Computed values

When CuMoPd2 (#123) is calculated with r2SCAN meta-GGA, the L* is 83, the CIELAB a* is 0.00, the b* is -2 and the C*_ab is 2.
When Ag2La3Rh (#65) is calculated with r2SCAN meta-GGA, the L* is 77, the CIELAB a* is -5, the b* is 1 and the C*_ab is 5.
We ran r2SCAN meta-GGA on Ge4La3 (#63) and found that its L* is 78, its CIELAB a* is -1, its b* is 2 and its C*_ab is 3.
We ran r2SCAN meta-GGA on AgMg4Pd5 (#123) and found that its L* is 83, its CIELAB a* is 0.00, its b* is 7 and its C*_ab is 7.